| compound | system | functional | reacting Mo–C bond distance at the saddle point [angstrom] | reacting C–Ti bond distance at the saddle point [angstrom] |
|---|---|---|---|---|
| bare TiN(100) | reaction Mo(CO)6 → Mo(CO)5* + CO* at a full inhibitor layer of acetylacetone (enol) (bound by Hacac → C5H7O2* + ½ H2; 3.4 per nm²), 1.78 nm² cell | r2SCAN+rVV10 | 3.42 | 3.52 |